* AlBSb2 [Amm2]: rVV10 (remark: doubtful) electronic density of states near the Fermi level (within about 0.4 eV) 0.328 states/eV per atom
* rhombohedral Ba2LaSbO6 [No. 148], under biaxial strain of +2% in the (0001) plane: PET-OMat-S (machine-learned potential) average volume per atom 17.0 Å^3/atom
* c-BN: GW (G₀W₀@PBEsol) calculated energy band gap 6.07 eV; vs experiment: band gap 6.5 eV (cubic, 300 K)
* cubic SiC7 [No. 215], under biaxial strain of +0.8% in the (001) plane: GFN1-xTB (tight binding) (remark: without LO-TO splitting) maximum zone-center phonon frequency (no LO-TO splitting) 1212 cm⁻¹
* Zr3Mg [Pm-3n]: DFT (LDA) (remark: doubtful) electronic density of states near the Fermi level (within about 0.2 eV) 1.014 states/eV per atom
* La2ScAlO6 [P4/mmm], at 2.5 GPa: PET-MAD-S 1.6 (machine-learned potential) lowest zone-center optical phonon frequency (negative if imaginary) -59.29 cm⁻¹
* monoclinic NaAuH2O2 [No. 6], at 12 GPa: SCAN calculated energy band gap 0.00 eV
* hexagonal SiGe [No. 194]: WC electronic density of states near the Fermi level (within about 0.2 eV) 0.364 states/eV per atom